B2GP-PLYP-D3(BJ)//ωB97X-D3(BJ) run on dissociative electron capture by SeH(NH₂) in the gas phase giving SeH + NH₂⁻ (remark: not checked against measurements) finished: thermochemical threshold E_th(0 K) = 1.62 eV
r²SCAN run on D513 Ni2Al3(11-20) with one adsorbed H atom per cell, periodic surface cell of 135 Å² finished: average interfacial Ni-H bond length (added atoms to substrate) = 1.66 Å
r²SCAN run on amorphous In-Zn oxide (In:Zn = 1:2), O atom (bonded to 2 In and 2 Zn; 3.72 Å from the defect) at an O vacancy (charge +2; the missing O was bonded to 1 In and 3 Zn; nearest metals Zn at 2.0 Å, Zn at 2.2 Å, In at 2.4 Å, Zn at 2.7 Å and Zn at 3.3 Å) (remark: such values missed their lab check; a learned potential made the glass; includes a lasting rearrangement of the glass) finished: ¹⁷O C_Q = -1.52 MHz, η_Q = 0.25
RPBE//rev-vdW-DF2 run on isomerization of the cyclic adsorbate cyclo[CCCH(O)CHCHCH]* to ring-opened CHCHCHCCCHO* on Rh(211) (remark: not checked against measurements) finished: surface reaction energy ΔE, each adsorbate in its own cell = -0.24 eV
r²SCAN+rVV10//rev-vdW-DF2 run on HCN_ads → CH_ads + N_ads on aluminum-terminated RuAl(100) (remark: not checked against measurements) finished: surface reaction energy ΔE, each adsorbate in its own cell = 0.54 eV
r²SCAN+rVV10 run on clean TiN(100) surface, reaction RuO4 → RuO3* + O* at a full inhibitor layer of trimethoxy(propyl)silane (bound by Si(nPr)(OMe)3 → SiC5H13O2* + CH3O*; 1.7 per nm²), 1.78 nm² supercell (remark: not checked against measurements; other bonds change too) finished: ΔE_rxn (separated reactants → adsorbed products) = -11.92 eV
RPBE//r²SCAN+rVV10 run on 2×1-reconstructed clean Si(001) surface at +3.0% biaxial in-plane strain, reaction C (adatom) + Si (top layer) → C (top layer) + Si (adatom) (an adatom's exchange into the top layer), 2.51 nm² surface cell (remark: not checked against measurements; a bare dimer is flat rather than buckled in some state; on this stretched face a flat dimer may be lower) finished: energy of the products relative to the reactants = -0.19 eV, ΔE_rxn, product at the best site found = -0.19 eV
HISS run on F occupying the oxygen site in amorphous 2:3:1 In-Ga-Zn oxide, E_F at the CBM, chemical potentials referenced to ½F₂ and ½O₂ (remark: a learned potential made the glass; not checked against measurements; some of its traps are shallow in r2SCAN, and may ionise in a larger cell) finished: standard deviation of the defect formation energy across sites (q = -1) = 0.73 eV
B3LYP-D4/C-PCM run on aqueous cleavage of the Si-H bond of Si(OSiH3)(SiH3)2-H (a cluster model of silicon's native oxide) by F⁻, microsolvated by 3 extra waters, 1 mol/L etchant, associative route (remark: this method missed its lab check) finished: Gibbs free energy increase at 25 °C between the two points that define the ωB97M-V barrier = 103.7 kJ/mol
RPBE//rev-vdW-DF2 run on formation of adsorbed 1,3-cyclohexadiene and O* from cyclo[CH(O)CH₂CH₂CHCHCH]* on Ru(101̄5), chd: 1,3-cyclohexadiene finished: intrinsic activation energy of the surface step, from the adsorbed reactant = 0.21 eV
r²SCAN on r²SCAN+rVV10 geometries run on a-As₂Se₃, reaction As-As + H2O → As-OH + H-As of one molecule with one As-As bond, lowest value found among bonds of this type (remark: the same calculation in r2SCAN+rVV10 missed its lab check on reaction energies; a learned potential made the glass) finished: ΔE_r with respect to the isolated gas molecule and the empty glass host (exothermic if < 0) = 0.48 eV
scalar-relativistic CCSD(T) run on isolated Ne⁰–Si⁰ atom pair, ΔE = E_pair − ΣE_atom, lowest electronic state identified (remark: not checked against measurements) finished: interaction energy ΔE_int at 0.1 Å = 10477.5 eV, interaction energy ΔE_int at 0.125 Å = 7360.6 eV, interaction energy ΔE_int at 0.15 Å = 5444.5 eV, interaction energy ΔE_int at 0.2 Å = 3257.4 eV, interaction energy ΔE_int at 0.25 Å = 2069.2 eV, interaction energy ΔE_int at 0.3 Å = 1369.4 eV
ωB97X-D3(BJ) run on gaseous VF3⁺, doublet, cation of: vanadium trifluoride finished: V(center)–F(ligand) distance = 1.659 Å, F–V–F valence angle = 116 °
optB88-vdW//rev-vdW-DF2 run on Mo(PF₃)₂ on Mo(110) (remark: the same calculation in rev-vdW-DF2 missed its lab check; some starts fell apart, so it may be short-lived) finished: formation energy relative to Mo(s), HF(g), PH₃(g) and H₂(g) = -5.74 eV
harmonic transition-state theory on rev-vdW-DF2 run on reaction Ti(cyclo[CCHCHCHCH])Cl3* → TiCl3* + cyclo[CCHCHCHCH]* on Si-terminated TiSi(210) (axes b < c < a) (remark: this method missed its lab check on barriers) finished: 300 °C reverse rate constant per site at unit coverages, log10(k/s⁻¹) = 10.5
rev-vdW-DF2 run on hydroxylated monoclinic ZrO2(-111), with 2.3 terminal OH, 2.3 bridging OH and 2.3 H2O per nm², band of the torsion of OH bonded to Zr (3 modes per cell), 1.3 nm² cell (remark: such values missed their lab check in r2SCAN+rVV10) finished: mean harmonic wavenumber weighted by IR intensity = 572 1/cm